crystal, system, theory, remark, result
amorphous InGaZnO4, "O atom (bonded to 1 Ga and 3 Zn; 2.88 Å from the defect) at an O vacancy with one H 2.3 Å away (charge +1; as H on metal; the missing O was bonded to 1 In, 1 Ga and 2 Zn; the metals nearest to the vacant site are Ga at 2.0 Å, Zn at 2.2 Å, Zn at 2.4 Å, In at 3.0 Å and Ga at 3.1 Å)", LAK on r2SCAN geometries, such values missed their lab check; a learned potential made the glass, NQCC C_Q for ¹⁷O 1.46 MHz
amorphous InGaZnO_x (In/Ga/Zn molar ratio 2/3/1), "O atom (bonded to 1 In and 2 Ga; 2.97 Å from the defect) at an O vacancy (charge +2; the missing O was bonded to 1 In and 2 Ga; nearest metals Ga at 2.4 Å, In at 2.5 Å, Ga at 3.4 Å, In at 3.4 Å and Ga at 3.4 Å)", HSE06 on r2SCAN geometries, such values missed their lab check; a learned potential made the glass; includes a lasting rearrangement of the glass, NQCC C_Q for ¹⁷O 4.82 MHz
"indium zinc oxide (amorphous, 1 In per 2 Zn)", "O atom (bonded to 2 In and 2 Zn; 3.76 Å from the defect) at interstitial H (charge +1; as a hydroxyl; nearest metals Zn at 2.4 Å, Zn at 2.4 Å, Zn at 2.5 Å, Zn at 2.6 Å and In at 2.6 Å)", LAK on r2SCAN geometries, such values missed their lab check; a learned potential made the glass, NQCC C_Q for ¹⁷O 2.47 MHz
"indium gallium oxide (amorphous, 1 In per 1 Ga)", "O atom (bonded to 1 In and 2 Ga at 1.83 to 2.13 Å), pristine, quenched model 6", HSE06 on r2SCAN geometries, such values missed their lab check; a learned potential made the glass, NQCC C_Q for ¹⁷O 4.33 MHz
"indium gallium oxide (amorphous, 1 In per 5 Ga)", "O atom (of a hydroxyl; neighbours Ga at 1.87 Å (which has 4 O), Ga at 2.29 Å (5 O); H at 0.969 Å; 0.97 Å from the defect) at interstitial H (charge -1; as a hydroxyl; nearest metals Ga at 2.4 Å, Ga at 2.6 Å, Ga at 2.7 Å, Ga at 2.7 Å and Ga at 2.8 Å)", LAK on r2SCAN geometries, "such values missed their lab check; a learned potential made the glass; metals trap two of the electrons, and in HSE06 such forms are almost never as stable as charge +1; the sign means little, as η is near 1", NQCC C_Q for ¹⁷O -6.59 MHz; quadrupole asymmetry parameter η 0.98
"gallium zinc oxide (amorphous, 2 Ga per 1 Zn)", "O atom (bonded to 2 Ga and 1 Zn; 2.85 Å from the defect) at interstitial H (charge -1; as a hydroxyl; nearest metals Ga at 2.4 Å, Zn at 2.6 Å, Zn at 2.7 Å, Zn at 3.1 Å and Ga at 3.2 Å)", LAK on r2SCAN geometries, "such values missed their lab check; a learned potential made the glass; metals trap two of the electrons; the sign means little, as η is near 1", NQCC C_Q for ¹⁷O 4.48 MHz
amorphous In-Ga-Zn oxide (In:Ga:Zn = 4:1:1), "O atom (bonded to 3 In and 1 Zn at 1.97 to 2.29 Å), defect-free, quenched sample 6", HSE06 on r2SCAN geometries, such values missed their lab check; a learned potential made the glass, NQCC C_Q for ¹⁷O -2.53 MHz
amorphous InGaZnO_x (In/Ga/Zn molar ratio 10/1/1), "O atom (bonded to 2 In and 1 Zn; 3.08 Å from the defect) at an O vacancy holding two H (charge 0; as two H on metals; the missing O was bonded to 2 In and 1 Ga; nearest metals In at 1.8 Å, In at 2.1 Å, Ga at 2.9 Å, In at 3.2 Å and In at 3.5 Å)", LAK on r2SCAN geometries, such values missed their lab check; a learned potential made the glass, NQCC C_Q for ¹⁷O 3.98 MHz
"gallium zinc oxide (amorphous, 5 Ga per 1 Zn)", "O atom (bonded to 2 Ga and 1 Zn; 3.76 Å from the defect) at interstitial H (charge +1; as a hydroxyl; nearest metals Ga at 2.5 Å, Ga at 2.5 Å, Ga at 2.8 Å, Zn at 3.1 Å and Zn at 3.3 Å)", LAK on r2SCAN geometries, such values missed their lab check; a learned potential made the glass, NQCC C_Q for ¹⁷O 6.56 MHz
amorphous In-Zn oxide (In:Zn = 1:5), "O atom (bonded to 4 Zn; 3.84 Å from the defect) at interstitial H (charge -1; as a hydroxyl; nearest metals Zn at 2.5 Å, Zn at 2.5 Å, Zn at 2.6 Å, Zn at 2.7 Å and In at 2.9 Å)", DFT (r2SCAN), "such values missed their lab check; a learned potential made the glass; it may ionize in a larger cell; metals trap two of the electrons, and in HSE06 such forms are almost never as stable as charge +1; includes a lasting rearrangement of the glass", NQCC C_Q for ¹⁷O 2.98 MHz; quadrupole asymmetry parameter η 0.52
amorphous InGaZnO_x (In/Ga/Zn molar ratio 3/1/2), "O atom (bonded to 1 In, 1 Ga and 1 Zn; to 1 In, 2 Ga and 1 Zn without the defect; 2.06 Å from the defect) at an O vacancy (charge +2; the missing O was bonded to 1 In, 1 Ga and 1 Zn; nearest metals Zn at 1.8 Å, Ga at 2.0 Å, In at 2.6 Å, In at 3.3 Å and In at 3.4 Å)", HSE06 on r2SCAN geometries, such values missed their lab check; a learned potential made the glass; the structure isn't a minimum in HSE06, NQCC C_Q for ¹⁷O 6.59 MHz
amorphous InGaZnO_x (In/Ga/Zn molar ratio 3/2/1), "O atom (bonded to 4 In at 2.16 to 2.24 Å), pristine, quenched model 7", HSE06 on r2SCAN geometries, such values missed their lab check; a learned potential made the glass, NQCC C_Q for ¹⁷O 1.29 MHz
"indium zinc oxide (amorphous, 1 In per 1 Zn)", "O atom (bonded to 3 In and 1 Zn; 3.27 Å from the defect) at an O vacancy with one H 3.4 Å away (charge -1; as H on metal; the missing O was bonded to 3 In and 1 Zn; the metals nearest to the vacant site are Zn at 1.6 Å, In at 1.9 Å, In at 1.9 Å, In at 2.8 Å and In at 3.4 Å)", LAK on r2SCAN geometries, "such values missed their lab check; a learned potential made the glass; it may ionize in a larger cell; metals trap two of the electrons, and in HSE06 such forms are almost never as stable as charge +1", NQCC C_Q for ¹⁷O 2.61 MHz
amorphous InGaZnO_x (In/Ga/Zn molar ratio 1/3/6), "O atom (bonded to 1 In and 2 Zn; 2.89 Å from the defect) at interstitial H (charge +1; as a hydroxyl; nearest metals Zn at 2.3 Å, Zn at 2.4 Å, Zn at 2.8 Å, Zn at 2.9 Å and In at 2.9 Å)", DFT (r2SCAN), such values missed their lab check; a learned potential made the glass, NQCC C_Q for ¹⁷O 5.24 MHz; quadrupole asymmetry parameter η 0.57
amorphous In-Ga oxide (In:Ga = 3:1), "O atom (bonded to 2 In and 1 Ga; to 3 In and 1 Ga without the defect; 3.02 Å from the defect) at an O vacancy holding one H (charge +1; as H on metal; the missing O was bonded to 4 In; nearest metals In at 1.9 Å, In at 2.3 Å, In at 2.6 Å, In at 2.8 Å and In at 3.3 Å)", LAK on r2SCAN geometries, such values missed their lab check; a learned potential made the glass, NQCC C_Q for ¹⁷O -4.02 MHz
amorphous In2O3, "O atom (neighbours In at 2.11 Å (which has 5 O), In at 2.14 Å (5 O), In at 2.33 Å (6 O), In at 2.39 Å (6 O); 2.53 Å from the defect) at an O vacancy (charge +2; the missing O was bonded to 3 In; nearest metals In at 2.3 Å, In at 2.3 Å, In at 2.6 Å, In at 3.0 Å and In at 3.5 Å)", HSE06 on r2SCAN geometries, such values missed their lab check; a learned potential made the glass; includes a lasting rearrangement of the glass, NQCC C_Q for ¹⁷O 4.19 MHz; quadrupole asymmetry parameter η 0.33
"indium gallium oxide (amorphous, 1 In per 2 Ga)", "O atom (bonded to 1 In and 2 Ga at 1.88 to 2.11 Å), pristine, quenched model 5", HSE06 on r2SCAN geometries, such values missed their lab check; a learned potential made the glass, NQCC C_Q for ¹⁷O 4.59 MHz
amorphous Ga-Zn oxide (Ga:Zn = 1:5), "O atom (bonded to 1 Ga and 2 Zn; 2.17 Å from the defect) at interstitial H (charge -1; as a hydroxyl; nearest metals Ga at 2.3 Å, Zn at 2.6 Å, Zn at 2.7 Å, Ga at 2.7 Å and Ga at 3.4 Å)", LAK on r2SCAN geometries, "such values missed their lab check; a learned potential made the glass; metals trap two of the electrons, and in HSE06 such forms are almost never as stable as charge +1", NQCC C_Q for ¹⁷O 4.42 MHz
amorphous In-Zn oxide (In:Zn = 2:1), "O atom (bonded to 2 In and 1 Zn; 3.10 Å from the defect) at interstitial H (charge +1; as a hydroxyl; nearest metals In at 2.6 Å, In at 2.7 Å, In at 3.0 Å, In at 3.1 Å and In at 3.1 Å)", LAK on r2SCAN geometries, such values missed their lab check; a learned potential made the glass; includes a lasting rearrangement of the glass, NQCC C_Q for ¹⁷O 2.50 MHz
amorphous Ga-Zn oxide (Ga:Zn = 1:2), "O atom (bonded to 1 Ga and 2 Zn; 3.84 Å from the defect) at interstitial H (charge -1; as H on metal; nearest metals Ga at 1.6 Å, Zn at 2.9 Å, Zn at 3.1 Å, Ga at 3.2 Å and Zn at 3.4 Å)", HSE06 on r2SCAN geometries, such values missed their lab check; a learned potential made the glass; usually not the lowest form at this charge, NQCC C_Q for ¹⁷O 4.47 MHz
amorphous InGaZnO_x (In/Ga/Zn molar ratio 2/1/3), "O atom (bonded to 2 In and 2 Zn at 1.94 to 2.27 Å), pristine, quenched model 4", DFT (r2SCAN), "such values missed their lab check; a learned potential made the glass; the sign means little, as η is near 1", NQCC C_Q for ¹⁷O -2.52 MHz; quadrupole asymmetry parameter η 0.98
amorphous InGaZnO_x (In/Ga/Zn molar ratio 2/1/2), "O atom (bonded to 1 In, 1 Ga and 2 Zn; 3.73 Å from the defect) (the lower in coupling of 2 such) at an O vacancy (charge +2; the missing O was bonded to 2 In and 1 Zn; nearest metals In at 1.7 Å, In at 2.4 Å, Zn at 2.8 Å, Ga at 3.1 Å and Zn at 3.5 Å)", DFT (r2SCAN), such values missed their lab check; a learned potential made the glass, NQCC C_Q for ¹⁷O -1.70 MHz; quadrupole asymmetry parameter η 0.58
amorphous InGaZnO_x (In/Ga/Zn molar ratio 1/1/4), "O atom (bonded to 1 In, 1 Ga and 2 Zn; to 1 In, 1 Ga and 1 Zn without the defect; 3.20 Å from the defect) at an O vacancy holding one H (charge -1; as H on metal; the missing O was bonded to 1 In, 1 Ga and 2 Zn; nearest metals Ga at 1.9 Å, Zn at 2.1 Å, In at 2.4 Å, Zn at 2.6 Å and In at 3.3 Å)", DFT (r2SCAN), "such values missed their lab check; a learned potential made the glass; it may ionize in a larger cell; metals trap two of the electrons, and in HSE06 such forms are almost never as stable as charge +1; the sign means little, as η is near 1", NQCC C_Q for ¹⁷O -3.25 MHz; quadrupole asymmetry parameter η 0.96
amorphous In-Ga-Zn oxide (In:Ga:Zn = 1:1:2), "O atom (bonded to 1 Ga and 2 Zn; 2.99 Å from the defect) at an O vacancy with one H 2.2 Å away (charge -1; as H on metal; the missing O was bonded to 2 Ga and 1 Zn; the metals nearest to the vacant site are Ga at 1.6 Å, Zn at 1.7 Å, Ga at 2.7 Å, Zn at 3.1 Å and Zn at 3.2 Å)", LAK on r2SCAN geometries, "such values missed their lab check; a learned potential made the glass; metals trap two of the electrons, and in HSE06 such forms are almost never as stable as charge +1; includes a lasting rearrangement of the glass", NQCC C_Q for ¹⁷O 4.35 MHz